DFT results

| compound | system | method | remark | summed infrared intensity of their stretches (after the step, field normal to the surface) [km/mol] |
|---|---|---|---|---|
| otherwise H-covered Si(001)-2×1 with a top layer of Ge | those unreacted Ge-H bonds that were held in place (14 per cell) around the step SiH2* → Si* + H2(g) (bridging the two atoms of one dimer (Ge and Ge)), 2.4 nm² cell | finite-field PBEsol | not checked against measurements; the product may have lower forms; each bond is taken as a local mode | 229 |
| OH-terminated α-cristobalite SiO2(101) with 4.9 single Si-OH groups per nm² | those unreacted O-H bonds that were held in place (4 per cell) around the step O-HfBr3* + H → O-HfBr2* + HBr (earlier: HfBr4 binds at O-H and loses Br as HBr), 1.6 nm² cell | finite-field PBEsol | not checked against measurements; the product may have lower forms; each bond is taken as a local mode | 32 |